Simulation summary

crystal & symmetry & system & functional & ionisation energy [eV] \\
\hline
BaSr$_2$Sc$_2$O$_6$(101) slab & I4/mmm, tetragonal & 12.0 Å thin film & r2SCAN meta-GGA & 4.54 \\
Ca$_2$AlBiO$_6$(010) slab & P2$_1$/c, monoclinic & 5.6 Å thin film & r²SCAN+D3(BJ)-ATM & 5.35 \\
Cd$_2$ZnS$_3$(10$\bar{1}$0) slab & P6$_3$mc, hexagonal & 3.5 Å thin film & DFT (PBEsol) & 5.69 \\
Sc$_2$Ga$_3$AlN$_6$(010) slab & Cmmm, orthorhombic & 6.4 Å thin film & HSE06 hybrid DFT & 4.22 \\
SnGeBi$_2$Se$_5$(010) slab & Cm, monoclinic & 11.6 Å thin film & r2SCAN meta-GGA & 4.82 \\
RbCl$_2$(100) slab & I4/mmm, tetragonal & 4.5 Å thin film & r²SCAN+SOC & 6.46 \\
Rb$_2$MoO$_2$S$_2$(001) slab & C2/c, monoclinic & 8.4 Å thin film & optB88-vdW & 5.87 \\
RbSnCl$_3$(100) slab & P2$_1$/m, monoclinic & 10.9 Å thin film & DFT (PBEsol) & 5.97 \\
α-OsP4 & P21/c & (010) surface, 14.0 Å film & MVS & 5.85 \\
Ge2Si5 & C2/m & (100) surface, 15.7 Å film, hydrogen-capped & HSE06 hybrid DFT & 4.95 \\
okayamalite (Ca$_2$B$_2$SiO$_7$) & - & (100) facet, 7.1 Å thin film & DFT (PBEsol) & 5.91 \\
ScBiSe$_3$(010) slab & P2$_1$/m, monoclinic & 7.9 Å thin film & BEEF-vdW & 5.79 \\